DFT results

optB88-vdW//r2SCAN+rVV10 gives (2,4-dimethylpentadienyl)(ethylcyclopentadienyl)ruthenium adsorbed on a full inhibitor layer of bis(dimethylamino)dimethylsilane (bound by SiMe2(NMe2)2 + H* → SiC4H12N* + C2H7N; 2.1 per nm²) on amorphous SiO2 with 4.1 OH per nm² (1.45 nm² cell) (remark: not checked against measurements; one patch of a glass that a learned potential made; the slab has a lower form) a molecular adsorption energy (negative if bound) of -1.11 eV. rev-vdW-DF2//r2SCAN+rVV10 gives tetrakis(dimethylamido)hafnium adsorbed on a full inhibitor layer of p-toluidine (bound by toluidine → C7H8N* + ½ H2; 2.0 per nm²), less one molecule per cell, on clean W(110) surface (1.48 nm² supercell) (remark: not checked against measurements) a molecular adsorption energy (negative if bound) of -0.74 eV. rev-vdW-DF2//r2SCAN+rVV10 predicts that bis(ethylcyclopentadienyl)ruthenium adsorbed on a full inhibitor layer of acetylacetone (enol) (bound by Hacac + NH2* → C5H7O2* + NH3; 3.4 per nm²), less one molecule per cell, on a-Si3N4 with 4.3 NH2/nm² and 4.3 NH/nm² (1.16 nm² supercell) (remark: not checked against measurements; one patch of a glass that a learned potential made; the slab has a lower form) has a molecular adsorption energy (negative if bound) of -0.76 eV. optB88-vdW//r2SCAN+rVV10 predicts that tetrakis(dimethylamido)hafnium adsorbed on a full inhibitor layer of hexanethiol (bound by HexSH → C6H13S* + ½ H2; 5.7 per nm²) on clean Ru(0001) surface (1.57 nm² supercell) (remark: not checked against measurements) has a molecular adsorption energy (negative if bound) of -0.67 eV.